Ti3Mo2Rh (P4/mmm) by DFT (PBEsol) => N(E) within ~0.4 eV of EF 0.984 states/eV per atom
MgZrSb2 (P-3m1) by r2SCAN+SOC => N(E) within ~0.4 eV of EF 0.313 states/eV per atom
TiAg2Al9 (P4/mmm), Ga-for-Al substitution (site 4 of 4), 2.78% Ga-doped by DFT (PBEsol) => N(E) within ~0.4 eV of EF 0.415 states/eV per atom
BaPtGa3 (C2/c), Cd-for-Ga substitution (5-fold site), site fraction 1/18 by DFT (PBEsol) => N(E) within ~0.4 eV of EF 0.468 states/eV per atom
Rh5Ge7 (I4mm) by optB88-vdW => N(E) within ~0.4 eV of EF 0.417 states/eV per atom
ZrNbB2 (C2) by r2SCAN+SOC => N(E) within ~0.4 eV of EF 0.375 states/eV per atom
Ti2Cr2AlC3 (P63/mmc) by r2SCAN meta-GGA => N(E) within ~0.4 eV of EF 0.407 states/eV per atom, degree of spin polarisation around EF 26.86 %, maximum local spin moment 1.917 Bohr magnetons
AlB2-type ScB2 (P6/mmm) by PBEsol+SOC => N(E) within ~0.4 eV of EF 0.301 states/eV per atom